Calculated properties

Within r²SCAN+rVV10, wurtzite-phase ZnO ((0001) thin film under -1% biaxial strain) is found to have an effective CN of Zn of 4.0, a mean Zn bond length of 1.960 Å, an effective CN of O of 4.0 and a mean O bond length of 1.960 Å.